w-InN(112̄0) surface, 7.1 Å film by HSE06 -> CBM depth below vacuum 4.58 eV [expt.: InN (P63mc): electron affinity 5.8 eV (approximate value)]
Cd3ZnS2Se2 (space group Cm), (010) surface, 10.4 Å film by r2SCAN -> CBM depth below vacuum 4.19 eV
La₃SiI₅(010) surface (space group P1̄, triclinic), 8.7 Å film by PBEsol -> CBM depth below vacuum 3.46 eV
Na₂MnCl₄(010) surface (space group Pbam, orthorhombic), 17.6 Å film by r2SCAN -> CBM depth below vacuum 2.61 eV
monoclinic InGaO₃(100) surface (space group C2/m, monoclinic), 12.7 Å film by PBE -> CBM depth below vacuum 4.79 eV
ordered Mg₀.₅Zn₀.₅O(112̄0) surface (space group P3m1, trigonal), 4.9 Å film by r2SCAN -> CBM depth below vacuum 3.09 eV
wurtzite MgO (space group P63mc), (11-20) surface, 6.6 Å film by HSE06+D3(BJ) -> CBM depth below vacuum 2.21 eV [expt.: MgO (Fm-3m): electron affinity 0.85 eV]
NiO₈ICl (space group R3, rhombohedral), freestanding sheet, 1 layer by LDA (remark: doubtful) -> CBM depth below vacuum 6.85 eV
C (space group Fd-3m), (110) surface, 8.8 Å film, hydrogen-capped by PBE0@PBE -> CBM depth below vacuum 0.54 eV
alpha-PbF₂(001) surface (space group Pnma, orthorhombic), 3.9 Å film by AM05 -> CBM depth below vacuum 2.17 eV
diamond cubic Si (space group Fd-3m), (111) surface, 9.5 Å film, hydrogen-capped by HSE06 -> CBM depth below vacuum 3.41 eV
Ta₂O₅(110) surface (space group Cmmm, orthorhombic), 3.7 Å film by optB88-vdW -> CBM depth below vacuum 3.96 eV [expt.: Ta2O5 (phase not stated): electron affinity 3.3 eV]
ordered In₀.₂Ga₀.₈Sb(112̄0) surface (space group R3m, rhombohedral), 4.5 Å film by PBE -> CBM depth below vacuum 3.87 eV
3C-SiC(110) surface (space group F4̄3m, cubic), 20.1 Å film, hydrogen-capped by PBEsol -> CBM depth below vacuum 3.60 eV
ordered Hf₀.₅Zr₀.₅O₂(100) surface (space group Pmmn, orthorhombic), 3.6 Å film by PBEsol -> CBM depth below vacuum 2.47 eV
ordered W₀.₅Mo₀.₅Te₂ (space group Cm, monoclinic), freestanding sheet, 2 layers by AM05 (remark: doubtful) -> CBM depth below vacuum 3.76 eV
Sn₃S₂Se₄ (space group C2/m, monoclinic), freestanding sheet, 1 layer by HSE06@PBE -> CBM depth below vacuum 4.98 eV
Ga₆P₃Sb₂As(100) surface (space group C2, monoclinic), 12.3 Å film by PBE -> CBM depth below vacuum 4.03 eV
YScInN₃, thin (010)-oriented layer, about 7 Å thick (on the ordered crystal's own axes) by PBE -> CBM depth below vacuum 2.69 eV
Cs2BrI (space group P4/mmm), (110) surface, 9.3 Å film by PBE -> CBM depth below vacuum 1.42 eV
ferroelectric LiTaO3 (space group R3c), (11-20) surface, 5.1 Å film by PBE -> CBM depth below vacuum 2.47 eV
beta-Si₃N₄(0001) surface (space group P6₃/m, hexagonal), 5.8 Å film by r2SCAN -> CBM depth below vacuum 3.64 eV [expt.: Si3N4 (amorphous): electron affinity 2 eV]
Al₅PAs₃Sb(112̄0) surface (space group R3m, rhombohedral), 4.0 Å film by LDA -> CBM depth below vacuum 3.99 eV
Mg₂PCl(112̄0) surface (space group P6̄m2, hexagonal), 11.2 Å film by HSE06@PBE -> CBM depth below vacuum 3.07 eV